Si(111), with one CH3 on each top Si atom, etch step (*Si)3Si(CH3) + H2O(g) → (*Si)2Si(CH3)(OH) + *SiH (H2O breaking the Si-Si back bond), 1.15 nm² cell; r2SCAN+rVV10; dipole change Δμ per cell along the outward surface normal (TS minus starting surface): 0.11 e Å; Hirshfeld charge at the saddle point on the O atom taking part in the reaction: -0.14 e; Hirshfeld charge at the saddle point on the H atom taking part in the reaction: 0.05 e; change Δp in the outward component of the cell's electric dipole moment from the starting surface to the final state with products adsorbed: 0.08 e Å
bare siloxane-terminated α-quartz SiO₂(0001), reaction BCl3 → BCl2* + Cl* (dissociative adsorption), lateral cell size 1.44 nm²; r2SCAN+rVV10 (remark: may be largely strain); change in the cell's outward dipole (with the products adsorbed, from the surface before the step): -0.14 e Å